DFT results

B3 C1 V3 (Cmcm) was studied in PBEsol, where its θ_D from the mean sound velocity equals 1035 K. Within PBEsol, Sc3CP (Cmcm) is found to have a θ_D from the mean sound velocity of 576.9 K. The (100) surface of MgZn5O6 (C2/m) (12.8 Å film) was studied in r2SCAN, where its VBM depth below vacuum equals 5.19 eV. Within r2SCAN, Ba1 Cd1 Cs2 Hg1 S4 (Cm) is found to have a mean interatomic distance between cadmium and its 4 nearest neighbouring atoms of 2.604 Å and a mean interatomic distance between mercury and its 4 nearest neighbouring atoms of 2.640 Å. Co1 Cu3 Sn6 (P3m1) was studied in MACE-MPA-0 (machine-learned potential), where its arithmetic mean of the Voigt and Reuss shear moduli equals 25.25 GPa, its modulus of elasticity (Hill average) equals 67.60 GPa, its max. Γ phonon freq. (computed cell) equals 178.3 1/cm, its energy of mixing ΔE_mix (reference states: Cu2Sn3 and Co2Sn3, both in space group P63/mmc) equals -10.56 meV/atom, its Poisson's ratio (Hill) equals 0.339 and its polycrystalline longitudinal elastic wave velocity v_l equals 3.653 km/s. A (110) slab of N3 Nb1 Ti1 Zr1 (I4mm) (8.8 Å film) was studied in WC (remark: doubtful: it includes the strain energy of another functional's geometry), where its surface energy per unit area equals 1.54 J m⁻². Pb substituting for Si in Ta2Si (I4/mcm) (1 in 8) was studied in HSE12, where its DOS within ~0.4 eV of E_F equals 0.397 states/eV per atom. Within r²SCAN+rVV10, a neutral Se vacancy (next to 2 Pt and 1 Te) in a sheet of PtTeSe4 (36-atom cell, from the pure elements) (remark: doubtful: it includes the strain energy of another functional's geometry) is found to have a formation energy of 1.35 eV. Within LDA, Al3 As3 Ga2 Sb2 (I-4m2) is found to have an average electron effective mass of 0.06 mₑ. A neutral titanium monovacancy in Lu2 O5 Ti1 (C2/c) (32-atom cell) was studied in PBEsol, where its total spin moment m_s of the cell equals 4 μ_B and its largest local magnetic moment (spin contribution) equals 0.564 μ_B. A neutral Zr-on-Al antisite (site 3 of 3) in ZrAl3 (C2/m) (32-atom cell, Al-rich) was studied in PET-MAD-S 1.6 (machine-learned potential), where its formation energy equals 2.50 eV. Ho2Fe6BC3 (P-6m2) was studied in PET-OMat-S (machine-learned potential), where its v_t (polycrystal) equals 3.792 km/s and its θ_D from the mean sound velocity equals 575.4 K. Within r2SCAN, a (100) slab of Ag2 Pd5 Sc1 (I4/mmm) (8.0 Å film) is found to have a surface energy per unit area of 1.54 J m⁻². Within PBEsol, gold incorporated on the silver sublattice in Ag1 La3 Mg2 (P4/mmm) (1 in 4) is found to have a DOS within ~0.4 eV of E_F of 1.011 states/eV per atom. Within r²SCAN+rVV10, As substituting for Se (site 2 of 5) in Zr2Sn2S3Se5 (P3m1) (1 in 20) (remark: doubtful: the moment doesn't fit the electron count, so bands are partly filled on this k-mesh) is found to have a calculated HOMO-LUMO energy gap ΔE_HL of 0.000 eV. The (010) surface of La3Pt2NiZnSn2 (Amm2) (19.4 Å film) was studied in HSE06, where its work function Φ equals 2.58 eV. Within PET-OMat-S (machine-learned potential), Ga substituting for Nb in 2H-NbS2 (P63/mmc) (1 in 8) (remark: doubtful: it includes the strain energy of another functional's geometry) is found to have a substitution energy of 3.59 eV. Within r2SCAN, a (100) slab of TlSe-type InGaSe2 (12.1 Å film) is found to have a work function Φ of 5.19 eV. The (100) surface of Mo2RuNi (I4/mmm) (7.6 Å film) was studied in HSE06, where its work function Φ equals 4.42 eV. KHgC3N3S3 (P21/m) was studied in r²SCAN+rVV10, where its calculated largest spacing between adjacent energy levels near the Fermi level equals 2.288 eV and its calculated HOMO-LUMO energy gap ΔE_HL equals 2.288 eV. Hg1 Mn1 Te2 (R-3m) was studied in PBEsol (remark: without LO-TO splitting), where its maximum zone-center phonon frequency (no LO-TO splitting) equals 234 1/cm. A (101) slab of MoSi2-type Au2Al (15.6 Å film) was studied in HSE06, where its DOS within ~0.2 eV of E_F equals 0.194 states/eV per atom. Within PBEsol, Ag1 Hf1 Zr1 (P4/mmm) is found to have a DOS within ~0.2 eV of E_F of 0.517 states/eV per atom, an arithmetic mean of the Voigt and Reuss shear moduli of 49.49 GPa, a modulus of elasticity (Hill average) of 130.4 GPa, an elastic stiffness c11 of 184.3 GPa, an elastic stiffness c12 of 64.11 GPa and an elastic stiffness c13 of 105.0 GPa. Within HSE06, a neutral aluminum-on-zinc antisite defect in Al1 O4 V1 Zn1 (Imma) (28-atom cell) is found to have a DOS within ~0.4 eV of E_F of 0.057 states/eV per atom, a spin polarization near the Fermi level of 100 %, a total spin moment m_s of the cell of 9 μ_B and a largest local magnetic moment (spin contribution) of 1.899 μ_B.